Rh single atom + 2 V_Se2 (adjacent columns) in free-standing 1H-MoSe2 monolayer
functional: rev-vdW-DF2 on r2SCAN+rVV10 geometries
remark: the same calculation in r2SCAN+rVV10 missed its lab check
binding energy at the most stable site, relative to the free atom (positive = bound): 5.71 eV
penetration transition-state energy vs. free atom: -5.45 eV
energy of the lowest-energy site referenced to the adatom on the pristine sheet: -2.71 eV
energy relative to an adatom on the pristine sheet at the transition state for passing through: -2.44 eV

Ta adatom on free-standing 1L 1H-WS2 with one top-face S atom exchanged for O
functional: RPBE on r2SCAN+rVV10 geometries
remark: the same calculation in r2SCAN+rVV10 missed its lab check; a lower state that displaces an atom of the sheet isn't counted
binding energy at the most stable site, relative to the free atom (positive = bound): 2.66 eV
energy of the lowest-energy site referenced to the adatom on the pristine sheet: -1.11 eV

one Bi atom on free-standing monolayer 1H-MoTe2 with one Mo vacancy
functional: RPBE on r2SCAN+rVV10 geometries
remark: the same calculation in r2SCAN+rVV10 missed its lab check
binding energy at the most stable site, relative to the free atom (positive = bound): 1.92 eV
penetration transition-state energy vs. free atom: 0.19 eV
energy of the lowest-energy site referenced to the adatom on the pristine sheet: -1.92 eV
energy relative to an adatom on the pristine sheet at the transition state for passing through: 0.19 eV

cubic copper (Cu) (space group Fm-3m), Ti_Cu-O_i pair, 108 atoms in the defect-free supercell
functional: DFT (r2SCAN)
remark: not checked against measurements
Eb of the most stable configuration found (Eb > 0 for attraction): 1.327 eV

Na (single atom) / free-standing 1L h-BN with one V_B
functional: RPBE on r2SCAN+rVV10 geometries
remark: the same calculation in r2SCAN+rVV10 missed its lab check
binding energy at the most stable site, relative to the free atom (positive = bound): 3.78 eV
penetration transition-state energy vs. free atom: -0.84 eV
energy of the lowest-energy site referenced to the adatom on the pristine sheet: -3.81 eV
energy relative to an adatom on the pristine sheet at the transition state for passing through: -0.86 eV

one ruthenium atom on free-standing graphene with a six-atom hole (one ring) whose 6 rim atoms are replaced by oxygen
functional: HSE06+rVV10 on r2SCAN+rVV10 geometries
remark: the same calculation in r2SCAN+rVV10 missed its lab check
binding energy at the most stable site, relative to the free atom (positive = bound): 1.19 eV
energy of the lowest-energy site referenced to the adatom on the pristine sheet: 0.17 eV

one C atom on free-standing monolayer h-BN with a single B vacancy
functional: rev-vdW-DF2 on r2SCAN+rVV10 geometries
remark: barely checked against measurements
binding energy at the most stable site (relative to the free atom, positive if bound): 13.59 eV

one W atom on free-standing monolayer 1H-MoS2 with one Mo vacancy
functional: rev-vdW-DF2 on r2SCAN+rVV10 geometries
remark: the same calculation in r2SCAN+rVV10 missed its lab check
binding energy at the most stable site, relative to the free atom (positive = bound): 15.73 eV
energy of the lowest-energy site referenced to the adatom on the pristine sheet: -13.60 eV

one O atom on free-standing monolayer h-BN with a single B vacancy
functional: rev-vdW-DF2 on r2SCAN+rVV10 geometries
remark: barely checked against measurements
binding energy at the most stable site (relative to the free atom, positive if bound): 5.70 eV
energy relative to ½ O2 (at its deepest site): -2.63 eV
energy relative to an adatom on the pristine sheet (at its deepest site): -3.76 eV

one Cu atom on free-standing single-layer 1H-MoS2 with 3 vacant S columns around one ring
functional: r2SCAN+rVV10
remark: this method missed its lab check
binding energy at the most stable site, relative to the free atom (positive = bound): 3.98 eV
penetration transition-state energy vs. free atom: -2.70 eV
energy at the most stable site relative to bulk Cu: 0.16 eV
ΔETS for passing through the sheet (ref. bulk Cu): 1.43 eV
energy of the lowest-energy site referenced to the adatom on the pristine sheet: -2.20 eV
energy relative to an adatom on the pristine sheet at the transition state for passing through: -0.92 eV

Ru single atom on defective free-standing 1H-MoS2 monolayer with a four-atom vacancy (1 Mo + 3 neighbouring S) cut from the upper side
functional: HSE06+rVV10 on r2SCAN+rVV10 geometries
remark: the same calculation in r2SCAN+rVV10 missed its lab check
binding energy at the most stable site, relative to the free atom (positive = bound): 6.81 eV
penetration transition-state energy vs. free atom: -6.05 eV
energy of the lowest-energy site referenced to the adatom on the pristine sheet: -4.32 eV
energy relative to an adatom on the pristine sheet at the transition state for passing through: -3.56 eV

Nb (single atom) / free-standing pristine 1L 1H-MoS2
functional: rev-vdW-DF2 on r2SCAN+rVV10 geometries
remark: the same calculation in r2SCAN+rVV10 missed its lab check; a lower state that displaces an atom of the sheet isn't counted
binding energy at the most stable site, relative to the free atom (positive = bound): 2.97 eV

single Ru atom on freestanding pristine monolayer 1T-HfSe2
functional: r2SCAN+rVV10
remark: this method missed its lab check; may not be converged
binding energy at the most stable site, relative to the free atom (positive = bound): 4.33 eV
penetration transition-state energy vs. free atom: -2.61 eV
energy at the most stable site relative to bulk Ru: 2.34 eV
ΔETS for passing through the sheet (ref. bulk Ru): 4.07 eV

one Nb atom on a freestanding ML h-BN membrane with a tetra-vacancy (B site and its three nearest-neighbour sites empty)
functional: RPBE on r2SCAN+rVV10 geometries
remark: the same calculation in r2SCAN+rVV10 missed its lab check
binding energy at the most stable site, relative to the free atom (positive = bound): 2.30 eV
energy of the lowest-energy site referenced to the adatom on the pristine sheet: -1.83 eV

Rh (single atom) / free-standing 1L h-BN with one V_B
functional: rev-vdW-DF2 on r2SCAN+rVV10 geometries
remark: the same calculation in r2SCAN+rVV10 missed its lab check
binding energy at the most stable site, relative to the free atom (positive = bound): 8.99 eV
penetration transition-state energy vs. free atom: -6.51 eV
energy of the lowest-energy site referenced to the adatom on the pristine sheet: -7.66 eV
energy relative to an adatom on the pristine sheet at the transition state for passing through: -5.18 eV

single Mo atom on freestanding GaS monolayer with one S vacancy in the top S layer
functional: RPBE on r2SCAN+rVV10 geometries
remark: the same calculation in r2SCAN+rVV10 missed its lab check
binding energy at the most stable site, relative to the free atom (positive = bound): 4.16 eV
penetration transition-state energy vs. free atom: -0.16 eV
energy of the lowest-energy site referenced to the adatom on the pristine sheet: -3.94 eV
energy relative to an adatom on the pristine sheet at the transition state for passing through: 0.05 eV

Rh (single atom) / free-standing pristine 1L 1H-NbS2
functional: rev-vdW-DF2
remark: the same calculation in r2SCAN+rVV10 missed its lab check
binding energy at the most stable site, relative to the free atom (positive = bound): 5.47 eV
penetration transition-state energy vs. free atom: -2.79 eV
energy at the most stable site relative to bulk Rh: 0.64 eV
ΔETS for passing through the sheet (ref. bulk Rh): 3.33 eV

one Mn atom on suspended graphene containing a single C vacancy
functional: HSE06+rVV10 on r2SCAN+rVV10 geometries
remark: the same calculation in r2SCAN+rVV10 missed its lab check
binding energy at the most stable site, relative to the free atom (positive = bound): 5.12 eV
penetration transition-state energy vs. free atom: -2.29 eV
energy of the lowest-energy site referenced to the adatom on the pristine sheet: -5.09 eV
energy relative to an adatom on the pristine sheet at the transition state for passing through: -2.26 eV

single Cu adatom on free-standing graphene containing a reconstructed V2(555-777) divacancy
functional: RPBE on r2SCAN+rVV10 geometries
remark: the same calculation in r2SCAN+rVV10 missed its lab check
binding energy at the most stable site, relative to the free atom (positive = bound): 0.80 eV
penetration transition-state energy vs. free atom: 3.08 eV
energy of the lowest-energy site referenced to the adatom on the pristine sheet: -0.90 eV
energy relative to an adatom on the pristine sheet at the transition state for passing through: 2.98 eV

one Hf atom on free-standing pristine monolayer 1T-PtS2
functional: RPBE on r2SCAN+rVV10 geometries
remark: the same calculation in r2SCAN+rVV10 missed its lab check
binding energy at the most stable site, relative to the free atom (positive = bound): 7.38 eV
penetration transition-state energy vs. free atom: -4.50 eV

single Pd atom on freestanding pristine monolayer 1T-ZrS2
functional: HSE06+rVV10 on r2SCAN+rVV10 geometries
remark: the same calculation in r2SCAN+rVV10 missed its lab check
binding energy at the most stable site, relative to the free atom (positive = bound): 3.50 eV

cubic iridium (Ir) (space group Fm-3m), pair of substitutional aluminum atoms on the Ir sublattice, 108-site supercell, pair separation 4.72 Å, lattice-site separation 4.72 Å, 2 common host neighbors
functional: RPBE on rescaled r2SCAN geometries
remark: the same calculation in r2SCAN missed its lab check on indium's pairs in Cu and Ag
E_bind (> 0 attractive, < 0 repulsive): -0.050 eV

one Pd atom on free-standing monolayer 1H-WSe2 with a vacancy of one W and all its six Se neighbours
functional: rev-vdW-DF2 on r2SCAN+rVV10 geometries
remark: the same calculation in r2SCAN+rVV10 missed its lab check; the empty opening is metastable
binding energy at the most stable site, relative to the free atom (positive = bound): 4.96 eV
penetration transition-state energy vs. free atom: -4.85 eV
energy of the lowest-energy site referenced to the adatom on the pristine sheet: -3.00 eV
energy relative to an adatom on the pristine sheet at the transition state for passing through: -2.90 eV

single Mg atom on freestanding GaS monolayer with one S vacancy in the top S layer
functional: RPBE on r2SCAN+rVV10 geometries
remark: the same calculation in r2SCAN+rVV10 missed its lab check; a lower state that displaces an atom of the sheet isn't counted
binding energy at the most stable site, relative to the free atom (positive = bound): 0.26 eV
energy of the lowest-energy site referenced to the adatom on the pristine sheet: -0.31 eV

single Ir adatom on free-standing graphene containing a reconstructed V2(555-777) divacancy
functional: rev-vdW-DF2 on r2SCAN+rVV10 geometries
remark: the same calculation in r2SCAN+rVV10 missed its lab check
binding energy at the most stable site, relative to the free atom (positive = bound): 3.19 eV
penetration transition-state energy vs. free atom: -1.36 eV
energy of the lowest-energy site referenced to the adatom on the pristine sheet: -1.68 eV
energy relative to an adatom on the pristine sheet at the transition state for passing through: 0.15 eV

cubic elemental rhodium (Rh) (space group Fm-3m), pair of substitutional aluminum atoms on the Rh sublattice, 108-site supercell, pair separation 2.82 Å, lattice-site separation 2.69 Å, 4 common host neighbors
functional: PBEsol on rescaled r2SCAN geometries
remark: the same calculation in r2SCAN missed its lab check on indium's pairs in Cu and Ag
E_bind (> 0 attractive, < 0 repulsive): -0.168 eV

Ir adatom on free-standing 1L 1H-WS2 with one top-face S atom exchanged for O
functional: rev-vdW-DF2 on r2SCAN+rVV10 geometries
remark: the same calculation in r2SCAN+rVV10 missed its lab check; a lower state that displaces an atom of the sheet isn't counted
binding energy at the most stable site, relative to the free atom (positive = bound): 3.08 eV
energy of the lowest-energy site referenced to the adatom on the pristine sheet: 0.00 eV

In single atom + V_Se(top) in free-standing 1H-WSe2 monolayer
functional: rev-vdW-DF2 on r2SCAN+rVV10 geometries
remark: the same calculation in r2SCAN+rVV10 missed its lab check
binding energy at the most stable site, relative to the free atom (positive = bound): 2.13 eV
penetration transition-state energy vs. free atom: 3.96 eV
energy of the lowest-energy site referenced to the adatom on the pristine sheet: -1.41 eV
energy relative to an adatom on the pristine sheet at the transition state for passing through: 4.67 eV

single Bi atom on S-deficient freestanding monolayer 1T-PtS2, with a closest pair of S atoms removed from the top and bottom surfaces
functional: HSE06+rVV10 on r2SCAN+rVV10 geometries
remark: the same calculation in r2SCAN+rVV10 missed its lab check; may not be converged; the empty opening is metastable
binding energy at the most stable site, relative to the free atom (positive = bound): 3.97 eV
penetration transition-state energy vs. free atom: -1.91 eV
energy of the lowest-energy site referenced to the adatom on the pristine sheet: -3.08 eV
energy relative to an adatom on the pristine sheet at the transition state for passing through: -1.02 eV

one Cu atom on free-standing monolayer h-BN with a divacancy
functional: HSE06+rVV10 on r2SCAN+rVV10 geometries
remark: the same calculation in r2SCAN+rVV10 missed its lab check
binding energy at the most stable site, relative to the free atom (positive = bound): 6.26 eV
energy of the lowest-energy site referenced to the adatom on the pristine sheet: -6.01 eV

Mg (single atom) / free-standing pristine 1L 1H-MoSe2
functional: HSE06+rVV10 on r2SCAN+rVV10 geometries
remark: the same calculation in r2SCAN+rVV10 missed its lab check
binding energy at the most stable site, relative to the free atom (positive = bound): 0.39 eV

Al (single atom) / free-standing 1L h-BN with one V_N
functional: HSE06+rVV10 on r2SCAN+rVV10 geometries
remark: the same calculation in r2SCAN+rVV10 missed its lab check
binding energy at the most stable site, relative to the free atom (positive = bound): 2.39 eV
penetration transition-state energy vs. free atom: 0.25 eV
energy of the lowest-energy site referenced to the adatom on the pristine sheet: -2.06 eV
energy relative to an adatom on the pristine sheet at the transition state for passing through: 0.57 eV